First-principles data

FeCuSn [Cmcm] by GAM -> near-Fermi-level density of states (DOS, window half-width ≈ 0.4 eV) 0.615 states/eV per atom, max. atomic spin moment ms 2.528 μB